When Au1 Ga1 O2 (space group R-3m) (at 15 gigapascals) is calculated with HSE06, the theoretical band gap is 1.21 eV.
We ran HSE06 on C1 Hf1 N2 Zr2 (space group I4mm) and found that its theoretical band gap is 0.00 eV.
We ran HSE06 on antiperovskite La3SnN and found that its theoretical band gap is 0.00 eV.
We ran DSH on spinel CdIn2O4 (space group Fd-3m) and found that its theoretical band gap is 3.53 eV.
When Ge1 Pb1 Si2 (space group Cm) is calculated with PBEsol, the theoretical band gap is 0.00 eV.
When Br4 Cl2 Cs1 Li1 Te1 (space group C2) is calculated with evGW0@PBEsol, the theoretical band gap is 4.60 eV.
We ran HISS on RbHI2 (space group I4/mcm) and found that its theoretical band gap is 5.10 eV.
We ran BEEF-vdW on Co1 Ni1 Sn4 (space group P4/mmm) and found that its theoretical band gap is 0.00 eV.